Te2SeO7 [Pmn21] by r2SCAN+rVV10 -> lattice thermal conductivity κa at room temperature from r2SCAN BTE calculations 1.32 W/(m·K), phonon thermal conductivity along the c axis at room temperature from r2SCAN Boltzmann transport calculations 2.25 W/(m·K), Λ at κ_cum/κL = 0.5 (r2SCAN phonon BTE, 300 K) 15.8 nm, r2SCAN-BTE orientationally averaged lattice thermal conductivity at room temperature in the isotopically pure limit 1.64 W/(m·K), τ_4ph⁻¹/τ_tot⁻¹ for heat-carrying modes (r2SCAN-BTE, T = 300 K) 15.1 %, largest eigenvalue of κ_lat (r2SCAN, phonon BTE, T = 300 K) 2.25 W/(m·K)
Rb₂GeS₃ [C2/m] by r²SCAN -> net magnetization 0.00 μ_B/atom
α-diarsenic tritelluride by r2SCAN+rVV10 -> net magnetization 0.00 μ_B/atom
Na₃AlAs₂ [Ibam] by an optimally tuned hybrid (PBE-based, with a spin-orbit correction) -> offset of the lowest direct gap above the band gap, calculated with the optimally tuned hybrid 0.08 eV
LaCu₇O₁₂ [Im3̄] by r2SCAN+U -> volume per atom 9.7 Å³/atom
Ga₂TeS₂ [I4₁md] by DD-RSH-CAM with spin-orbit coupling -> calculated energy by which the lowest direct gap exceeds the band gap with the DD-RSH-CAM functional 0.00 eV
HgBe₃Te₄ [P4̄3m] by HSE06 -> calculated smallest direct band-gap energy Eg,dir 1.72 eV
Al₂BiSb [I4̄2d] by perturbation theory (r2SCAN) -> ε∞ (AMSET input) 12.0
BiCuTe₂ [Pnma] by r2SCAN+rVV10 -> modulus of elasticity in shear 19 GPa, Young's modulus (Y) 49 GPa
Mg₃MnTe₄ [P4̄m2] by r²SCAN -> Λ at κ_cum/κL = 0.5 (r2SCAN phonon BTE, 300 K) 176.9 nm, τ_4ph⁻¹/τ_tot⁻¹ for heat-carrying modes (r2SCAN-BTE, T = 300 K) 19.3 %
LaGeSe₃ [P2₁/c] by strained cells' levels (r2SCAN, without spin-orbit coupling) -> hole deformation potential Ξh 0.9 eV
BaAu₃Zn₂ [P6/mmm] by r²SCAN -> net magnetization 0.00 μ_B/atom